* clean monoclinic ZrO$_2$($\bar{1}$11) surface, Ti atom (in I3Ti; bonded to 3 I, and to 2 O of the surface) of reacted TiI4 (split into I3Ti (on O and Zr) and I (on Zr)), surface concentration Γ = 0.75 nm⁻²: r²SCAN ΔSCF on r²SCAN+rVV10 geometries (remark: not checked against measurements; other products may be lower; less sure for a transition metal in a compound) initial-state part of the Ti 2p3/2 shift (relative to Ti bonded to 4 I in gaseous titanium tetraiodide) -0.23 eV